DFT results

With DD-PBE0 on HSE06 geometries, we obtain for a Ga-on-N antisite defect (Ga_N) in gallium mononitride (charge +1, spin 3/2, about C3v symmetry, nucleus: Ga with 4 N at 1.96 to 1.97 Å, 3.27 Å from the atom with the most spin) an e²qQ/h for ⁶⁹Ga of 0.94 MHz and a local spin population from Voronoi analysis of 0.004 electrons.